Calculated properties

Q: What does WC give for a nanosheet of tantalum disulfide (at an in-plane biaxial strain of +4%)?
A: The workfunction is 6.2 eV.

Task: estimate the DFT-PBEsol result for a (010)-oriented surface of orthorhombic PdAuSn8 (C222, #21) (17.4 Å thick film).
Answer: workfunction 4.1 eV

Task: estimate the DFT-PBE result for a (100)-oriented surface of tetragonal IrPd2NiGe2 (P4/nmm, #129) (7.4 Å thick film).
Answer: workfunction 4.7 eV

Q: What does DFT-PBEsol give for a (111)-oriented surface of cubic molybdenum (Im-3m, #229) (4.5 Å thick film)?
A: The workfunction is 4.0 eV.
Experiment gives it a work function of 4.36 eV (bcc, single crystal, (111) face).